First-principles data

When an Asᵢ center in C3 Ca4 N2 Ni3 [C2/m] is calculated with r2SCAN meta-GGA, the Eb of one added As atom is -0.86 eV, the volume occupied by a single inserted As atom is 16.2 Å³ and the net spin moment change of the simulation cell after inserting one arsenic atom is 0.00 μ_B.